Calculations on alpha-CsReO4 (space group I41/amd) with optB86b-vdW yield a density of 5.01 g/cm³ and an energy above competing phases of 13 meV/atom. Measurements on CsReO4 (orthorhombic H0_4, Pnma) find a density of 4.99 g/cm³.
With PET-MAD, harmonic (on a structure that the potential relaxed and DFT didn't), we obtain for (H3O)Cl3·H2O (space group Pc) a lowest optical phonon at Γ (negative if imaginary) by a learned potential of 50 cm⁻¹, a highest phonon at Γ without the LO shift by a learned potential of 3729 cm⁻¹, a lowest phonon among the waves that double the cell (negative if imaginary) by a learned potential of 20 cm⁻¹ and a top of the phonon spectrum by a learned potential of 3731 cm⁻¹.
With DFT (PBE), we obtain for CoAl2CrO6 (space group Cm) a largest atomic moment of 2.33 μB, a magnetisation of 0.00 T and a lead of parallel spins over the best other order of -20 meV per magnetic atom.
Calculations on BLiPt₃ (space group P-62m) with r2SCAN meta-GGA yield a magnetic moment of 0.0 μB/atom.
With r2SCAN meta-GGA, we obtain for CaClHO (space group P6₃mc) a density of 2.42 g/cm³, an energy above competing phases of -62 meV/atom and a cohesive energy of 4.49 eV/atom.
Calculations on Li5Al2Cr3O10 (space group P-1) with DFT (PBE) yield a volume of 9 Å³/atom.
Calculations on RhSCl (space group P63mc) with r2SCAN+D4 yield a volume of 19 Å³/atom.
Calculations on AcFeO₃ (space group Pnma) with PBE+U yield a formation energy of -2.7 eV/atom.